Simulation summary

Within r2SCAN, Mo₂RuNb₂ (space group I4/mmm, #139) is found to have a resistivity times mean free path, ρλ (along c) of 14.19 10⁻¹⁶ Ω m².

Within optB86b-vdW, AlB2-type HfB₂ (space group P6/mmm, #191) is found to have a resistivity times mean free path, ρλ (along c) of 22.57 10⁻¹⁶ Ω m².

Within PBEsol, SnInAu (space group P4₂/mmc, #131) is found to have a resistivity times mean free path, ρλ (along c) of 13.77 10⁻¹⁶ Ω m².

AuZn2Ga (space group P4/mmm) was studied in PBEsol, where its resistivity times mean free path, ρλ (along c) equals 11.49 10⁻¹⁶ Ω m².

GaTa₄Si (space group I422, #97) (lattice parameters set to Zr₄GaSi values) was studied in PBEsol, where its resistivity times mean free path, ρλ (along c) equals 10.13 10⁻¹⁶ Ω m².

TaVSi (space group P4/nmm, #129) (lattice parameters set to HfTaSi values) was studied in PBEsol, where its resistivity times mean free path, ρλ (along c) equals 20.09 10⁻¹⁶ Ω m².

Within r2SCAN, Hf4InAl (space group P-6m2) is found to have a resistivity times mean free path, ρλ (along c) of 8.710 10⁻¹⁶ Ω m².

ZnAu₂InBa (space group I-4m2, #119) was studied in r2SCAN, where its resistivity times mean free path, ρλ (along c) equals 24.38 10⁻¹⁶ Ω m².

Within PBEsol, Ca2Ag3 (space group P-3m1) is found to have a resistivity times mean free path, ρλ (along c) of 14.97 10⁻¹⁶ Ω m².

Mg₄CuIr (space group P4/mmm, #123) was studied in PBEsol, where its resistivity times mean free path, ρλ (along c) equals 13.71 10⁻¹⁶ Ω m².

Ir₅Ni (space group P-6m2, #187) was studied in r2SCAN+rVV10, where its resistivity times mean free path, ρλ (along c) equals 6.534 10⁻¹⁶ Ω m².

MoPt4 (space group I4/m) was studied in r2SCAN, where its resistivity times mean free path, ρλ (along c) equals 12.43 10⁻¹⁶ Ω m².

Ca₄GeAs (space group P4/mmm, #123) (lattice parameters set to Ca₄SnAs values) was studied in r2SCAN, where its resistivity times mean free path, ρλ (along c) equals 26.89 10⁻¹⁶ Ω m².

Within PBEsol, Ga₂Cu₂MgSr (space group P-3m1, #164) (lattice parameters set to SrMgAu₂Ga₂ values) is found to have a resistivity times mean free path, ρλ (along c) of 44.97 10⁻¹⁶ Ω m².

Within PBEsol, Mg₄Sr (space group I4/m, #87) is found to have a resistivity times mean free path, ρλ (along c) of 17.74 10⁻¹⁶ Ω m².

RuCoNiAl3 (space group P4mm) (+2% biaxial strain in the (001) plane) was studied in r2SCAN (remark: doubtful), where its resistivity times mean free path, ρλ (along c) equals 27.45 10⁻¹⁶ Ω m².